First-principles data

When Lu2Si2O7 (space group P43212) is calculated with r2SCAN, the free path beyond which half of the heat is carried at 600 K by the Boltzmann equation in r2SCAN is 26.9 nm, the mean lattice thermal conductivity with one isotope of each element at 600 K by the Boltzmann equation in r2SCAN is 3.41 W/(m K) and the share of the heat-carrying phonons' scattering that is by four-phonon collisions at 600 K by the Boltzmann equation in r2SCAN is 8.0 %.
When Mg3Al14O24 (space group Cm) is calculated with r2SCAN, the free path beyond which half of the heat is carried at 600 K by the Boltzmann equation in r2SCAN is 47.3 nm and the share of the heat-carrying phonons' scattering that is by four-phonon collisions at 600 K by the Boltzmann equation in r2SCAN is 4.9 %.